Formula	Space group	Method	Result
Tb₇CoI₁₂	R3̄, rhombohedral	r2SCAN+rVV10	elastic constant C15 -0.6 GPa
Mg2V2O7	C2/m	DFT-HSE06	calculated VBM–CBM gap 4.0 eV